Computed values

Si(100)-(2×1), with one H on each dimer atom, band of the antisymmetric Mo-O stretch of O bonded to Mo (one mode per cell) at the reacting site after the step Si-H* + MoO2Cl2 → Si-MoO2Cl* + HCl, 1.2 nm² cell by rev-vdW-DF2 (remark: not checked against measurements; the product may have lower forms) → infrared intensity per cell for polarization perpendicular to the surface 9.0 km/mol
α-cristobalite SiO2(101) with a single-silanol density of 4.9 nm⁻², band of the rock of CH3 bonded to N (mixed with the antisymmetric N-C stretch of CH3 bonded to N; the 4th highest in wavenumber of 4 such; one mode per cell) at the reacting site after the step O-H* + SiMe2(NMe2)2 → O-SiMe2(NMe2)* + HNMe2, cell covering 1.6 square nanometres by PBEsol (remark: not checked against measurements; the product may have lower forms) → infrared intensity per cell for polarization perpendicular to the surface 1.0 km/mol